B2 ScRh (space group Pm-3m) | DFT (r2SCAN) | vibrational free energy at 50 K 33 meV per atom | vibrational free energy at 100 K 30 meV per atom | vibrational free energy at 200 K 13 meV per atom | vibrational free energy at 298 K -14 meV per atom | vibrational free energy at 600 K -140 meV per atom | vibrational free energy at 1000 K -368 meV per atom
CsBeAsO4 (space group Pna21) | DFT (r2SCAN) | vibrational free energy at 50 K 76 meV per atom | vibrational free energy at 100 K 74 meV per atom | vibrational free energy at 200 K 61 meV per atom | vibrational free energy at 298 K 42 meV per atom | vibrational free energy at 600 K -49 meV per atom | vibrational free energy at 1000 K -225 meV per atom
potassium cadmium telluride K6CdTe4 (space group P63mc) | r2SCAN+rVV10 | vibrational free energy at 50 K 15 meV per atom | vibrational free energy at 100 K 7 meV per atom | vibrational free energy at 200 K -25 meV per atom | vibrational free energy at 298 K -69 meV per atom | vibrational free energy at 600 K -249 meV per atom | vibrational free energy at 1000 K -548 meV per atom
BiSb3Se6 (space group P21/m) | r2SCAN+rVV10 | vibrational free energy at 50 K 19 meV per atom | vibrational free energy at 100 K 11 meV per atom | vibrational free energy at 200 K -18 meV per atom | vibrational free energy at 298 K -59 meV per atom | vibrational free energy at 600 K -230 meV per atom | vibrational free energy at 1000 K -515 meV per atom
coldwellite (Pd3Ag2S) | DFT (r2SCAN) | vibrational free energy at 50 K 25 meV per atom | vibrational free energy at 100 K 18 meV per atom | vibrational free energy at 200 K -9 meV per atom | vibrational free energy at 298 K -46 meV per atom | vibrational free energy at 600 K -205 meV per atom | vibrational free energy at 1000 K -474 meV per atom
NaScSi2O6 (space group C2/c) | DFT (r2SCAN) | vibrational free energy at 50 K 87 meV per atom | vibrational free energy at 100 K 86 meV per atom | vibrational free energy at 200 K 80 meV per atom | vibrational free energy at 298 K 67 meV per atom | vibrational free energy at 600 K -4 meV per atom | vibrational free energy at 1000 K -150 meV per atom
Rb2LiAsO4 (space group Cmc21) | DFT (r2SCAN) | vibrational free energy at 50 K 59 meV per atom | vibrational free energy at 100 K 56 meV per atom | vibrational free energy at 200 K 40 meV per atom | vibrational free energy at 298 K 16 meV per atom | vibrational free energy at 600 K -94 meV per atom | vibrational free energy at 1000 K -296 meV per atom
WC-type MoN (space group P-6m2) | DFT (r2SCAN) | vibrational free energy at 50 K 60 meV per atom | vibrational free energy at 100 K 59 meV per atom | vibrational free energy at 200 K 51 meV per atom | vibrational free energy at 298 K 35 meV per atom | vibrational free energy at 600 K -52 meV per atom | vibrational free energy at 1000 K -224 meV per atom
barium palladium selenide Ba6PdSe5 (space group C2/m) | r2SCAN+rVV10 | vibrational free energy at 50 K 16 meV per atom | vibrational free energy at 100 K 8 meV per atom | vibrational free energy at 200 K -23 meV per atom | vibrational free energy at 298 K -66 meV per atom | vibrational free energy at 600 K -242 meV per atom | vibrational free energy at 1000 K -536 meV per atom
yttrium indium selenide YInSe2 (space group R-3m) | r2SCAN+rVV10 | vibrational free energy at 50 K 19 meV per atom | vibrational free energy at 100 K 12 meV per atom | vibrational free energy at 200 K -17 meV per atom | vibrational free energy at 298 K -58 meV per atom | vibrational free energy at 600 K -227 meV per atom | vibrational free energy at 1000 K -511 meV per atom
barium strontium fluoride Ba3SrF8 (space group I4/mmm) | DFT (r2SCAN) | vibrational free energy at 50 K 35 meV per atom | vibrational free energy at 100 K 32 meV per atom | vibrational free energy at 200 K 15 meV per atom | vibrational free energy at 298 K -12 meV per atom | vibrational free energy at 600 K -137 meV per atom | vibrational free energy at 1000 K -362 meV per atom
TiAl3-type HfGa3 | DFT (r2SCAN) | vibrational free energy at 50 K 26 meV per atom | vibrational free energy at 100 K 21 meV per atom | vibrational free energy at 200 K 0.0 meV per atom | vibrational free energy at 298 K -33 meV per atom | vibrational free energy at 600 K -178 meV per atom | vibrational free energy at 1000 K -429 meV per atom
K2MnP2S6 (space group P21/c) | r2SCAN+rVV10 | vibrational free energy at 50 K 42 meV per atom | vibrational free energy at 100 K 37 meV per atom | vibrational free energy at 200 K 18 meV per atom | vibrational free energy at 298 K -11 meV per atom | vibrational free energy at 600 K -139 meV per atom | vibrational free energy at 1000 K -367 meV per atom
AgPtSbO6 (space group P-31c) | DFT (r2SCAN) | vibrational free energy at 50 K 67 meV per atom | vibrational free energy at 100 K 65 meV per atom | vibrational free energy at 200 K 55 meV per atom | vibrational free energy at 298 K 38 meV per atom | vibrational free energy at 600 K -50 meV per atom | vibrational free energy at 1000 K -221 meV per atom
Cu3MnSe2S2 (space group C2) | DFT (r2SCAN) | vibrational free energy at 50 K 31 meV per atom | vibrational free energy at 100 K 26 meV per atom | vibrational free energy at 200 K 5 meV per atom | vibrational free energy at 298 K -27 meV per atom | vibrational free energy at 600 K -167 meV per atom | vibrational free energy at 1000 K -412 meV per atom
calcium tantalum molybdenum oxide Ca2TaMoO6 (space group P21/c) | r2SCAN+U | vibrational free energy at 50 K 63 meV per atom | vibrational free energy at 100 K 62 meV per atom | vibrational free energy at 200 K 53 meV per atom | vibrational free energy at 298 K 36 meV per atom | vibrational free energy at 600 K -52 meV per atom | vibrational free energy at 1000 K -224 meV per atom